Bi2CrO4(SeO4)2 (space group C2/c) was studied in r²SCAN+rVV10, where its net spin moment equals 0.0 μB per atom.

InGa3O6 (space group Cm) was studied in r²SCAN+rVV10, where its net spin moment equals 0.0 μB per atom.

Within DFT (r2SCAN), Li2BiSbO6 (space group P2/c) is found to have a net spin moment of 0.0 μB per atom.

Within DFT (r2SCAN), tetragonal HfSn₂O₆ (space group P4₂/mnm) is found to have a net spin moment of 0.0 μB per atom.

Within DFT (r2SCAN), monoclinic CuCdAlS₃ (space group Cm) is found to have a net spin moment of 0.0 μB per atom.

Within DFT (r2SCAN), cubic Nb₁₅Mn₁₆Si (space group Fm-3m) is found to have a net spin moment of 0.0 μB per atom.

Within DFT (r2SCAN), orthorhombic ZrMnAl (space group Cmcm) is found to have a net spin moment of 0.0 μB per atom.

cubic YCu₃Ga₂Rh₂O₁₂ (space group Pn-3) was studied in DFT (r2SCAN), where its net spin moment equals 0.0 μB per atom.